Simulation summary

With HSE06 hybrid DFT, we obtain for NbNiGe [Pnma, no. 62] an average DOS within approximately ±0.4 eV of the Fermi level of 0.397 states/eV per atom.

With r2SCAN meta-GGA, we obtain for a neutral Cs vacancy in CsNa2As [Pmmn] (32-atom cell, from the pure elements) an energy of formation of 1.72 eV.

With EAM (force field), we obtain for TiTa4Mo5 [P4/mmm] a compression modulus of 210 GPa.

Calculations on the (110) surface plane of MgZr3Co2 [P4/mmm, no. 123] (6.5 Å thick) with HSE06 hybrid DFT (remark: doubtful) yield an average DOS within approximately ±0.2 eV of the Fermi level of 0.432 states/eV per atom.